Computed values

1. an N vacancy near the interface of Si3N4 on the polar faces of Al0.25Ga0.75N, 3.9 Å into the Al0.25Ga0.75N from interface 1, the metal face, (0001), of Al0.25Ga0.75N against Si3N4, at a site bonded to 4 Ga: r2SCAN (remark: one site in one model; a metastable level in HSE06; the same calculation in HSE06 missed its lab check) defect transition level (+3/+2) above EV of Al0.25Ga0.75N 0.09 eV, defect transition level (+2/+1) above EV of Al0.25Ga0.75N 0.06 eV
2. Al vacancy near the interface of SiO2 on the polar faces of Al0.25Ga0.75N, 3.9 Å into the Al0.25Ga0.75N from interface 2 (N-face (000-1) Al0.25Ga0.75N against SiO2), site bonded to 4 N: HISS (remark: one site in one model; the defect moves or rebonds away from this site; not converged with the cell's size; the same calculation in HSE06 missed its lab check) defect transition level (+4/+3) above EV of Al0.25Ga0.75N 0.42 eV, defect transition level (+3/0) above EV of Al0.25Ga0.75N 1.24 eV
3. N-vacancy defect near the interface between Al2O3 and Al0.25Ga0.75N(0001), Al2O3/Al0.25Ga0.75N interface 1, gallium-polar (0001) orientation of the Al0.25Ga0.75N, 1.5 Å into the Al0.25Ga0.75N: TASK (remark: one site in one model; one charge is only metastable; the same calculation in HSE06 missed its lab check) defect transition level (-1/-2) above EV of Al0.25Ga0.75N 4.01 eV, defect transition level (-2/-3) above EV of Al0.25Ga0.75N 3.98 eV